DFT results

Crystal  Case  Method  Remark  Nitrogen 1s ionisation energy referred to the adsorbate-free surface's vacuum level after calibration against a single measured line [eV]
HfO₂ (amorphous, 6.7 surface OH per nm²)  N atom (in C8H25N4Zr; bonded to 2 C and Zr, and to Hf of the surface) of reacted Zr(NMe2)4 (turned into C8H25N4Zr (with H from the slab, on Hf and O)), θ = 0.84 nm⁻²  HSE06 ΔSCF on r2SCAN+rVV10 geometries  its lab check passed, but had no case like this; one small patch, and a learned potential made the glass; other products may be lower  402.55